First-principles data

crystal	space group	system	functional	remark	result
SnTa2CGe2	I-4m2	-	DFT-PBEsol	doubtful	density of states within about 0.2 eV of the Fermi energy 0.600 states/eV per atom
CoPdHf$_2$Si$_4$	No. 6	at 3 gigapascals	optB88-vdW	-	density of states within about 0.2 eV of the Fermi energy 0.532 states/eV per atom
B2 TaRu	No. 221	-	DFT-PBE	-	density of states within about 0.2 eV of the Fermi energy 1.557 states/eV per atom; mean carrier speed at the Fermi energy 3.343 10⁵ m/s
VWCN	No. 10	-	DFT (LDA)	-	density of states within about 0.2 eV of the Fermi energy 0.326 states/eV per atom